crystal  space group  case  method  remark  surface energy [J/m²]
Rb2S3  Cmc21  (100) facet, film 14.7 angstroms in thickness  DFT-PBE  doubtful: it includes the strain energy of another functional's geometry  0.27
GePt4Si  C2/m  (100) facet, film 6.6 angstroms in thickness  DFT-PBE  doubtful: it includes the strain energy of another functional's geometry  1.27
rutile O2V  P42/mnm  (100) facet, film 4.6 angstroms in thickness  SevenNet-0 (machine-learned potential)  -  0.65
Al4F3N3  C2  (100) facet, film 12.2 angstroms in thickness  DFT-PBEsol  -  1.86
PdAuSn8  C222  (010) surface, 17.3 Å film  optB88-vdW  doubtful: it includes the strain energy of another functional's geometry  0.56
Cd2AsCl  P3m1  (11-20) surface, 4.4 Å film  PET-MAD-S 1.6 (machine-learned potential)  -  0.18
NbReGe4  C2/m  (100) surface, 16.5 Å film  MACE-MPA-0 (machine-learned potential)  -  0.86
CoGePtSi  P4mm  (110) facet, film 7.0 angstroms in thickness  DFT (LDA)  doubtful: it includes the strain energy of another functional's geometry  1.11
GePt2Si  Pmma  (100) facet, film 5.0 angstroms in thickness  DFT-PBE  -  0.57
rock-salt InN  -  (110) facet, film 11.5 angstroms in thickness  DFT-r2SCAN  -  1.83
In3P2Sb  P3m1  (11-20) facet, film 8.6 angstroms in thickness  DFT-PBEsol  -  0.49
Ge2O6Ti  C2  (001) facet, film 11.7 angstroms in thickness  optB88-vdW  doubtful: it includes the strain energy of another functional's geometry  0.81